Task: estimate the r²SCAN+rVV10 result for SnGaTlSe3 [Cmcm, no. 63].
Answer: reflectance at a wavelength of 450 nm 38 %, reflectance at a wavelength of 550 nm 39 %, reflectance at a wavelength of 633 nm 37 % and reflectance at a wavelength of 650 nm 37 %